First-principles data

ordered In0.8Ga0.2As in I-4 by hybrid DFT (HSE06) → volume per atom 27.3 Å³/atom
zircon-type cerium(IV) orthosilicate by DFT (r2SCAN) → electronic part of the relative permittivity at the r²SCAN level 5.19
LiMgInS3 in Imm2 by hybrid DFT (HSE06) → calculated bandgap 2.01 eV
RbLi2Bi2SbTe3Se3 in R3m, NM calculation by r2SCAN+rVV10 → formation energy -0.67 eV/atom
BaNd2Ir2H12Te in C2/m by DFT (r2SCAN) (remark: 4f levels left out) → calculated minimum direct band gap 1.89 eV
Mn3Co12Ir17B in P3m1 by DFT (r2SCAN) (remark: the magnetic order is undecided) → magnetic moment 0.00 μ_B/atom
MgTaOsIr in F-43m by DFT (r2SCAN) → formation energy -0.54 eV/atom
AcGaO3 in Pm-3m by hybrid DFT (HSE06) → calculated bandgap 4.94 eV